DFT results

Formula, Symmetry, Method, Remark, "Carrier mean free path of the electrons at 295 K, as the ρλ product over the electron-phonon resistivity [nm]", Current-weighted electron mean free path at 295 K [nm]
PtCu3, "Pm-3m, No. 221", RPBE + Boltzmann transport, the same calculation in r2SCAN missed its lab check, 25.7, 28.5